- CsVH2Cl8 (C2/m): r2SCAN+rVV10 electrons per atom (filled shells, Cl 3p) 5.3, band centre from the valence band top (filled shells, Cl 3p) -1.89 eV
- IrLa₂Rh₃Sb₄ (P4̄m2, no. 115): DFT (r2SCAN) electrons per atom (filled shells, Ir 5d) 8.2, band centre from the Fermi level (filled shells, Ir 5d) -2.80 eV, electrons per atom (filled shells, Sb 5s) 1.5, band centre from the Fermi level (filled shells, Sb 5s) -10.27 eV, electrons per atom (filled shells, Sb 5p) 3.3, band centre from the Fermi level (filled shells, Sb 5p) -3.97 eV
- Bi₂NTi₄ (I4/mmm, no. 139): DFT (r2SCAN) electrons per atom (filled shells, N 2p) 4.1, band centre from the Fermi level (filled shells, N 2p) -5.63 eV
- BiCSc₃ (Cmcm, no. 63): DFT (r2SCAN) electrons per atom (filled shells, Bi 6p) 3.9, band centre from the Fermi level (filled shells, Bi 6p) -3.27 eV
- F₅La₃O₂ (Pnma, no. 62): DFT (r2SCAN) electrons per atom (filled shells, La 5d) 1.0, band centre from the valence band top (filled shells, La 5d) -2.52 eV, electrons per atom (filled shells, La 4f) 0.2, band centre from the valence band top (filled shells, La 4f) -1.63 eV, electrons per atom (filled shells, O 2p) 4.7, band centre from the valence band top (filled shells, O 2p) -0.74 eV
- L21 Co₂GeSc: DFT (r2SCAN) electrons per atom (filled shells, Sc 3d) 2.2, band centre from the Fermi level (filled shells, Sc 3d) -2.56 eV, electrons per atom (filled shells, Co 3d) 7.9, band centre from the Fermi level (filled shells, Co 3d) -2.08 eV, electrons per atom (filled shells, Ge 4s) 1.4, band centre from the Fermi level (filled shells, Ge 4s) -9.87 eV
- Na₂O₁₀UW₂ (P1̄, no. 2): DFT (r2SCAN) electrons per atom (filled shells, U 6d) 1.6, band centre from the valence band top (filled shells, U 6d) -3.35 eV, electrons per atom (filled shells, U 5f) 2.5, band centre from the valence band top (filled shells, U 5f) -1.77 eV, electrons per atom (filled shells, W 5d) 3.1, band centre from the valence band top (filled shells, W 5d) -4.03 eV
- C6H8N2O3 (P-1): r2SCAN+rVV10 electrons per atom (filled shells, C 2p) 2.4, band centre from the valence band top (filled shells, C 2p) -5.80 eV, electrons per atom (filled shells, H 1s) 0.6, band centre from the valence band top (filled shells, H 1s) -6.14 eV, electrons per atom (filled shells, O 2p) 4.4, band centre from the valence band top (filled shells, O 2p) -4.96 eV
- Cr₂MnO₆V (P1, no. 1): r2SCAN+U electrons per atom (filled shells, Mn 3d) 5.1, band centre from the valence band top (filled shells, Mn 3d) -3.02 eV, electrons per atom (filled shells, Cr 3d) 4.1, band centre from the valence band top (filled shells, Cr 3d) -3.18 eV, electrons per atom (filled shells, V 3d) 2.9, band centre from the valence band top (filled shells, V 3d) -3.81 eV
- MnScSe₃ (R3̄, no. 148): DFT (r2SCAN) electrons per atom (filled shells, Mn 3d) 5.3, band centre from the Fermi level (filled shells, Mn 3d) -3.34 eV, electrons per atom (filled shells, Sc 3d) 1.6, electrons per atom (filled shells, Se 4p) 4.7, band centre from the Fermi level (filled shells, Se 4p) -2.66 eV
- CrO₆PbSb (P3̄1c, no. 163): r2SCAN+U electrons per atom (filled shells, Sb 5s) 0.7, band centre from the valence band top (filled shells, Sb 5s) -8.56 eV, electrons per atom (filled shells, Sb 5p) 1.0, band centre from the valence band top (filled shells, Sb 5p) -5.30 eV, electrons per atom (filled shells, O 2p) 5.0, band centre from the valence band top (filled shells, O 2p) -3.28 eV
- Ag₂FeGdO₄ (P3̄m1, no. 164): r2SCAN+U electrons per atom (filled shells, Ag 4d) 9.7, band centre from the valence band top (filled shells, Ag 4d) -2.87 eV, electrons per atom (filled shells, Gd 5d) 1.3, band centre from the valence band top (filled shells, Gd 5d) -3.25 eV, electrons per atom (filled shells, Gd 4f) 7.1, band centre from the valence band top (filled shells, Gd 4f) -2.42 eV
- IrPt3Sb8 (R-3): DFT (r2SCAN) electrons per atom (filled shells, Ir 5d) 8.2, band centre from the Fermi level (filled shells, Ir 5d) -2.62 eV, electrons per atom (filled shells, Pt 5d) 9.0, band centre from the Fermi level (filled shells, Pt 5d) -3.68 eV, electrons per atom (filled shells, Sb 5s) 1.7, band centre from the Fermi level (filled shells, Sb 5s) -9.21 eV
- IrNbPtRu (Pmmm, no. 47): DFT (r2SCAN) electrons per atom (filled shells, Nb 4d) 4.1, band centre from the Fermi level (filled shells, Nb 4d) -3.54 eV, electrons per atom (filled shells, Ru 4d) 7.3, band centre from the Fermi level (filled shells, Ru 4d) -2.76 eV, electrons per atom (filled shells, Ir 5d) 7.9, band centre from the Fermi level (filled shells, Ir 5d) -3.49 eV
- AgIn₃La₁₂ (P4/mmm, no. 123): DFT (r2SCAN) electrons per atom (filled shells, La 5d) 2.3, band centre from the Fermi level (filled shells, La 5d) -0.99 eV, electrons per atom (filled shells, La 4f) 0.1, band centre from the Fermi level (filled shells, La 4f) -0.73 eV, electrons per atom (filled shells, Ag 4d) 9.7, band centre from the Fermi level (filled shells, Ag 4d) -4.49 eV
- BaGaPZn₂ (I4mm, no. 107): DFT (r2SCAN) electrons per atom (filled shells, Ba 5p) 6.0, band centre from the Fermi level (filled shells, Ba 5p) -13.87 eV, electrons per atom (filled shells, Zn 3d) 10, band centre from the Fermi level (filled shells, Zn 3d) -7.72 eV, electrons per atom (filled shells, Ga 4s) 1.5, band centre from the Fermi level (filled shells, Ga 4s) -6.86 eV
- Hf4RhCu (P4/mmm): DFT (r2SCAN) electrons per atom (filled shells, Hf 5d) 3.1, band centre from the Fermi level (filled shells, Hf 5d) -1.85 eV, electrons per atom (filled shells, Rh 4d) 8.3, band centre from the Fermi level (filled shells, Rh 4d) -3.19 eV, electrons per atom (filled shells, Cu 3d) 9.7, band centre from the Fermi level (filled shells, Cu 3d) -3.39 eV
- As₄Ba₂MnPd₃ (P4̄m2, no. 115): DFT (r2SCAN) electrons per atom (filled shells, Ba 5p) 6.0, band centre from the Fermi level (filled shells, Ba 5p) -13.28 eV, electrons per atom (filled shells, Mn 3d) 5.5, band centre from the Fermi level (filled shells, Mn 3d) -3.39 eV, electrons per atom (filled shells, Pd 4d) 9.3, band centre from the Fermi level (filled shells, Pd 4d) -3.12 eV
- Bi₄La₅Sn (I4/m, no. 87): r2SCAN+rVV10 electrons per atom (filled shells, La 5d) 2.0, electrons per atom (filled shells, La 4f) 0.1, band centre from the Fermi level (filled shells, La 4f) -0.88 eV, electrons per atom (filled shells, Sn 5s) 1.4, band centre from the Fermi level (filled shells, Sn 5s) -6.29 eV, electrons per atom (filled shells, Sn 5p) 3.0
- K2NbI8 (C2/m): r2SCAN+rVV10 electrons per atom (filled shells, K 3p) 6.0, band centre from the Fermi level (filled shells, K 3p) -14.01 eV, electrons per atom (filled shells, Nb 4d) 3.9, electrons per atom (filled shells, I 5p) 5.3, band centre from the Fermi level (filled shells, I 5p) -2.42 eV
- O₆RuSrZr (P3̄1c, no. 163): DFT (r2SCAN) electrons per atom (filled shells, Zr 4d) 1.7, band centre from the Fermi level (filled shells, Zr 4d) -3.64 eV, electrons per atom (filled shells, Ru 4d) 5.4, band centre from the Fermi level (filled shells, Ru 4d) -4.90 eV, electrons per atom (filled shells, O 2p) 4.9, band centre from the Fermi level (filled shells, O 2p) -2.73 eV
- V2MnNiIr2Al2 (P-4m2): DFT (r2SCAN) electrons per atom (filled shells, Ir 5d) 8.1, band centre from the Fermi level (filled shells, Ir 5d) -4.03 eV, electrons per atom (filled shells, Al 3p) 2.6, band centre from the Fermi level (filled shells, Al 3p) -4.31 eV
- GaGeSr (P3m1, no. 156): DFT (r2SCAN) electrons per atom (filled shells, Ga 4s) 1.2, band centre from the Fermi level (filled shells, Ga 4s) -7.09 eV, electrons per atom (filled shells, Ga 4p) 2.5, band centre from the Fermi level (filled shells, Ga 4p) -3.14 eV, electrons per atom (filled shells, Ge 4s) 1.3, band centre from the Fermi level (filled shells, Ge 4s) -9.09 eV
- Ir4Sn3Si (Pm): DFT (r2SCAN) electrons per atom (filled shells, Si 3p) 2.6, band centre from the Fermi level (filled shells, Si 3p) -4.27 eV